{"formula": "tetragonal KMnO4", "sg": "I41/a, No. 88", "xc": "r²SCAN", "D_calc [g/cm^3]": 2.77, "ΔE vs. competing phases [meV atom⁻¹]": -13, "cohesive energy per atom [eV atom⁻¹]": 4.13, "experimental value": "KMnO4 (Pnma): cohesive energy = 2203.8 kJ/mol (enthalpy of atomisation at 298.15 K); KMnO4 (orthorhombic, H0_2, Pnma): density = 2.703 g/cm³"}